isolated yttrium adatom on an unsupported 2H-MoTe2 monolayer by dielectric-dependent range-separated hybrid r²SCAN (remark: a further charge may be stable) -> ground-state charge for electron chemical potential at midgap 1 e, upper limit of the stable charge-state range 2 e, most negative stable charge state -1 e
CO on Se's site in free-standing monolayer InSe by hybrid DFT (HSE06) (remark: a charge is only barely stable) -> ground-state charge for electron chemical potential at midgap 0.00 e, upper limit of the stable charge-state range 2 e, most negative stable charge state 0.00 e
S site substituted by OH in free-standing 2D 1T-HfS2 by rev-vdW-DF2 -> ground-state charge for electron chemical potential at midgap 1 e
O on an outer site of N in free-standing monolayer MoSi2N4 by r²SCAN+rVV10 -> ground-state charge for electron chemical potential at midgap 1 e